| crystal | space group | functional | specific surface energy [J m-2] |
|---|---|---|---|
| monoclinic MgBe₂S₃ (101) | Cc, monoclinic | DFT (r2SCAN) | 0.60 |